DFT results

ZrAuAl2, (001)-oriented film, about 13 Å thick (on the ordered crystal's own axes), with In for the outermost Al | PBEsol | work function: 4.1 eV
SrRh2 (10-10) surface [P63/mmc], 4.7 Å film | HSE06 (remark: doubtful) | work function: 2.4 eV
CaIrGa4 (001) surface [Pmma], 6.9 Å film | HISS | work function: 3.5 eV
Ti2WB2, (100)-oriented film, about 9 Å thick (on the ordered crystal's own axes), with Sc for the outermost Ti | HSE06 | work function: 3.5 eV
Ba6CaMg, (100)-oriented film, about 10 Å thick ({110} on the underlying tetragonal axes) | r²SCAN | work function: 2.4 eV
Pd2CuAl (100) surface [I4/mmm], 8.0 Å film | r²SCAN+D3(BJ)-ATM | work function: 4.6 eV
Ag4Al (110) surface [I4/m], 13.5 Å film | HISS | work function: 4.0 eV
CrAl4 (110) surface [I4/m], 9.1 Å film | r²SCAN+SOC (remark: doubtful) | work function: 4.1 eV
Pt4B (0001) surface [R-3m], 21.0 Å film | PBEsol | work function: 5.6 eV
Mo8Ru (110) surface [I4/mmm], 19.8 Å film | WC | work function: 4.5 eV
V2MoAu [P4/nmm], (001) surface, 12.3 Å film | HSE03 | work function: 4.9 eV
WTi3Mo2C6 (100) surface [C2/m], 13.7 Å film | r²SCAN+SOC | work function: 4.0 eV